Computed values

[HSE03] In₂GaAs₂Sb (#44), (100) facet, slab thickness = 6.5 Å: IP = 5.16 eV
[GGA-PBEsol] Ba₂CaMoO₆ (#225), (110) facet, slab thickness = 8.8 Å: IP = 5.16 eV
[GGA-PBEsol] Zn₂Te₃O₈ (#15), (001) facet, slab thickness = 11.5 Å: IP = 5.85 eV
[HSE] zircon-type ThSiO₄, (110) facet, slab thickness = 10.1 Å: IP = 8.08 eV
[PBE+D3(BJ)] 2H-SiC (P63mc), (11-20) surface, 10.8 Å film, hydrogen-capped: IP = 5.04 eV
[GGA-PBEsol] Si2N2O (Cmc21), (010) surface, 11.1 Å film: IP = 6.61 eV
[GGA-PBE] SrNi₂As₂ (#139), (101) facet, slab thickness = 3.9 Å: IP = 4.61 eV
[LDA] Sc₂GaN₃ (#164), (101̄0) facet, slab thickness = 8.2 Å: IP = 4.59 eV